First-principles data

InAs (110) surface, otherwise clean, reaction Cl* → Cl(g) (desorption of a radical) at a surface In atom, one As neighbor left uncapped, A$_{cell}$ = 1.57 nm²
functional: HSE06-D3(BJ)//r2SCAN+rVV10
remark: not checked against measurements; its electronic state is in doubt
E$_{des}$: 2.29 eV

H-terminated diamond(110), reaction H* → H(g) (desorption of a radical) at a surface C atom, 1.07 nm² slab cell
functional: r2SCAN+rVV10
remark: not checked against measurements
E$_{des}$: 4.19 eV